formula	space group	theory	mean density of states in a window of roughly ±0.2 eV centred on E_F [states/eV per atom]
tetragonal AlPt2CaSi	P4/nmm	r2SCAN+SOC	0.543